Calculations on the hydroxylated (001) face of monoclinic-phase ZrO2 bearing 7.5 bridging OH groups per square nanometer with HSE06 ΔSCF on r2SCAN+rVV10 geometries (remark: its lab check passed, but had no case like this; its calibration, in a metal, may not carry over) yield a Zr 3d5/2 binding energy (interior line, about 5 Å deep, referenced to the vacuum level, calibrated to one measured line) of 186.68 eV.